Simulation summary

r2SCAN on r2SCAN+rVV10 geometries predicts that an O atom (in C9H17HfN2O3; bonded to O and C) of the adsorbed product of the step O-Hf(C5H5)(NMe2)2* + O3 → O-Hf(C5H5)(NMe2)(NMeCH2-OOOH)* (earlier: HfCp(NMe2)3 binds at O-H and loses NMe2 as HNMe2) on hydroxylated m-HfO2(-111) with terminal and bridging OH coverages of 2.3 and 2.3 nm⁻² (adsorbed at an areal density of 0.76/nm²) (remark: the product may have lower forms; less sure, as electrons probably drifted into a level that the hole pulls down) has a Bader charge of O (with the core hole, counting its charge) of -0.29 e and an adsorbate's gain of Bader electrons with the core hole (which overstates the charge transfer) of 0.19.
r2SCAN on r2SCAN+rVV10 geometries gives an O atom (in C9H23Al2O2; bonded to C and 2 Al; one of 2 alike) of the adsorbed product of the step O-SiMe3* + [AlMe2(OiPr)]2 → O-Al2Me3(OiPr)2* + SiMe4 (earlier: SiMe3(NMe2) binds at O-H and loses NMe2 as HNMe2) on hydroxylated α-cristobalite SiO2(101) (single silanols, 4.9 OH/nm²) (adsorbed at an areal density of 0.61/nm²) (remark: the product may have lower forms) a Bader charge of O (ground state) of -1.46 e, a Bader charge of O (with the core hole, counting its charge) of -0.84 e and an adsorbate's gain of Bader electrons with the core hole (which overstates the charge transfer) of 0.07.
r2SCAN meta-GGA gives a Ru-for-Al substitution in alpha-Al2O3 (charge -1, atom: O with 3 Al at 1.80 to 1.92 Å and 1 Ru at 2.07 Å, 2.1 Å from the defect) a Bader charge of O (ground state) of -1.56 e and a change in the Bader charge of O (from the perfect crystal) of 0.11 e.